At the mBEEF level, MoIrCu4 [F-43m] shows a volume of 12 Å^3/atom.
According to Stillinger-Weber (force field), ordered Cd0.5Hg0.5S0.5Se0.5 [P3m1] (remark: without LO-TO splitting) has a maximum zone-center phonon frequency (no LO-TO splitting) of 344 cm^-1.
According to PBEsol, NbWPd8 [P4/m] (remark: doubtful: two programs disagree under PBEsol) has a refractive index at a wavelength of 589 nm of 4.816.
According to rMS-RPBEl, NbCoAl [P-62m] has a calculated electronic band gap of 0.0 eV.
According to WC, SrMnCl4 [P2/m] (ferromagnetic alignment) has a calculated electronic band gap of 2.2 eV.
At the WC level, MgHgGe2P4 [I-4] (+2.4% uniaxial strain along [001]) shows an electron effective mass m* of 0.09 m₀.
At the PBEsol level, TiGe [Cmmm] (on the lattice of TiSi) shows a min. optical phonon freq. at Γ (imag. as negative) of 123.7 cm^-1.
At the PET-OMat-S (machine-learned potential) level, CoAg2CuSn4 [P3m1] shows a volume of 21 Å^3/atom.
According to MS-B86bl, HfWV2Si4 [Pmm2] has a N(E) within ~0.2 eV of EF of 0.590 states/eV per atom.
According to r2SCAN, Sr3Au6Zn3AlGa2 [F222] (-1% biaxial strain in the (010) plane) has a N(E) within ~0.4 eV of EF of 0.434 states/eV per atom.
According to HISS, TiMoHfO9 [P4mm] (remark: doubtful: the cell isn't fully relaxed) has a N(E) within ~0.4 eV of EF of 0.162 states/eV per atom, a spin polarization ratio near the Fermi energy of -98.55 % and a max. atomic spin moment ms of 1.529 μ_B.
At the HSE06 level, CaBi2GeO6 [R3] shows a strong-absorption onset (α = 10 μm⁻¹) of 4.319 eV, a 589 nm reflectivity of 15.72 %, a refractive index at a wavelength of 589 nm of 2.314, an extinction coefficient k at 589 nm of 0.000, a refractive index at a wavelength of 193 nm of 2.474 and an extinction coefficient k at 193 nm of 1.689.